Simulation summary

YScTaNbO8 [P2] by SevenNet-0 (machine-learned potential) => shear modulus (Hill average) 48.23 GPa, Young's modulus (Hill average) 129.5 GPa, highest zone-centre vibration of the computed cell 779.2 cm⁻¹, energy of mixing from YScTa2O8 and YScNb2O8 in the P2 structure -0.691 meV/atom, Poisson's ratio (Hill average) 0.343, longitudinal speed of sound in a polycrystal 5.870 km/s
InGaNAs [P3m1] by DFT (PBEsol) => lattice constant a 3.752 Å, lattice constant c 6.185 Å, density 6.023 g/cm³, mean distance to the nearest neighbour 2.131 Å, shortest distance between two atoms 1.946 Å
Si2CGe [P3m1], neutral germanium monovacancy (VGe) (site 3 of 3), 36-atom cell, from the pure elements by PET-OMat-S (machine-learned potential) => formation energy -1.2 eV
ThSb2, (100)-oriented film, about 9 Å thick, with Bi for the outermost Sb by r2SCAN meta-GGA => work function 4.8 eV
Pb5SeTe4 [I4/mmm], (110) surface, 6.4 Å film by DFT (PBE) => ionization potential 4.1 eV
scheelite-type CaSeO4, (001) facet, 11.6 Å film by DFT (PBEsol) => mean distance to the nearest neighbour 1.785 Å, distance between the film's outermost nuclei 10.58 Å, shortest distance between two atoms 1.654 Å
TaZrCu [I4mm], (100) facet, 8.6 Å film by DFT (PBE) => calculated band gap 0.0 eV
Bi2FeAlO6 [R3] by LDA+U (remark: not the ground state) => calculated widest gap near the Fermi level 1.890 eV, calculated gap between filled and empty levels 1.890 eV